a near-interface As vacancy at Al2O3 on As-terminated GaAs(001) (depth 0.7 Å in the GaAs, upper As-terminated (001) face against Al2O3, interface 1) was studied in HSE06 (remark: one site in one model; includes a wider rearrangement of the stack; the defect moves or rebonds away from this site; this method missed its lab check), where its E_t − E_v (0/-1), GaAs equals 0.37 eV.